{"compound": "tetragonal Zr₄CuSi", "space_group": "P4/mcc", "method": "r²SCAN", "Cu–Cu nearest-neighbor distance [angstrom]": 2.62, "Si–Si nearest-neighbor distance [angstrom]": 2.62, "closest Zr–Si contact distance [angstrom]": 2.82}
{"compound": "monoclinic Ba₆Ca₂RuIr₃O₁₈", "space_group": "Cm", "method": "r²SCAN", "closest Ru–O contact distance [angstrom]": 1.87, "closest Ir–O contact distance [angstrom]": 1.88, "closest Ca–O contact distance [angstrom]": 2.21, "closest Ba–O contact distance [angstrom]": 2.83}
{"compound": "monoclinic Pr(HF)(BF₄)₂F", "space_group": "P2₁/m", "method": "r²SCAN", "closest H–F contact distance [angstrom]": 0.96, "closest B–F contact distance [angstrom]": 1.36, "closest Pr–F contact distance [angstrom]": 2.27}
{"compound": "CsKRuO4", "space_group": "P21/m", "method": "r²SCAN", "closest Ru–O contact distance [angstrom]": 1.76, "closest K–O contact distance [angstrom]": 2.70, "closest Cs–O contact distance [angstrom]": 3.17}
{"compound": "ScZr2TiO", "space_group": "P4/mmm", "method": "r²SCAN", "closest Sc–O contact distance [angstrom]": 2.16, "closest Zr–O contact distance [angstrom]": 2.27, "closest Zr–Ti contact distance [angstrom]": 3.13}
{"compound": "orthorhombic ordered YGa₁.₅Al₁.₅", "space_group": "Pmmm", "method": "r²SCAN", "Al–Al nearest-neighbor distance [angstrom]": 2.96, "closest Ga–Al contact distance [angstrom]": 2.97, "closest Y–Ga contact distance [angstrom]": 2.97}
{"compound": "Ca2Au5Al2", "space_group": "P4/mmm", "method": "r²SCAN", "closest Au–Al contact distance [angstrom]": 2.52, "closest Ca–Au contact distance [angstrom]": 3.02}
{"compound": "orthorhombic BiMnS₂Cl", "space_group": "Pnma", "method": "r²SCAN", "closest Mn–S contact distance [angstrom]": 2.51, "closest Mn–Cl contact distance [angstrom]": 2.56, "closest Bi–S contact distance [angstrom]": 2.60}
{"compound": "SrIrGa6", "space_group": "P4/mmm", "method": "r²SCAN", "Ga–Ga nearest-neighbor distance [angstrom]": 2.47, "closest Ir–Ga contact distance [angstrom]": 2.55, "closest Sr–Ga contact distance [angstrom]": 3.29}
{"compound": "tetragonal CoPt₂Zn", "space_group": "P4/mmm", "method": "r²SCAN", "closest Co–Pt contact distance [angstrom]": 2.65, "closest Pt–Zn contact distance [angstrom]": 2.67}
{"compound": "monoclinic Sr₅Rh₂Zn₅", "space_group": "C2/m", "method": "r²SCAN", "closest Rh–Zn contact distance [angstrom]": 2.48, "Zn–Zn nearest-neighbor distance [angstrom]": 3.02, "closest Sr–Rh contact distance [angstrom]": 3.17, "closest Sr–Zn contact distance [angstrom]": 3.18}
{"compound": "monoclinic FrRbCu₂Po₂", "space_group": "Cm", "method": "r²SCAN+rVV10", "Cu–Cu nearest-neighbor distance [angstrom]": 2.52, "closest Cu–Po contact distance [angstrom]": 2.68, "closest Rb–Cu contact distance [angstrom]": 3.34, "closest Fr–Cu contact distance [angstrom]": 3.38}
{"compound": "monoclinic ZnMoO₄", "space_group": "C2/m", "method": "r²SCAN", "closest Mo–O contact distance [angstrom]": 1.74, "closest Zn–O contact distance [angstrom]": 2.02}
{"compound": "monoclinic Sr₂Pd₂Ga₃", "space_group": "C2/m", "method": "r²SCAN", "Ga–Ga nearest-neighbor distance [angstrom]": 2.49, "closest Pd–Ga contact distance [angstrom]": 2.55, "closest Sr–Pd contact distance [angstrom]": 3.16}
{"compound": "La3TcO7", "space_group": "Cmcm", "method": "r²SCAN", "closest Tc–O contact distance [angstrom]": 1.95, "closest La–O contact distance [angstrom]": 2.32}
{"compound": "orthorhombic DyPdGa", "space_group": "Pnma", "method": "r²SCAN", "closest Pd–Ga contact distance [angstrom]": 2.59, "closest Dy–Pd contact distance [angstrom]": 2.89}